First-principles data

formula, symmetry, method, remark, "energy of mixing ΔE_mix (reference states: In2Al3P4As and In2Ga3P4As, both in space group Imm2) [meV/atom]"
ordered In0.4Al0.4Ga0.2P0.8As0.2, No. 44, PBEsol+D3(BJ), doubtful: it includes the strain energy of another functional's geometry, -3.851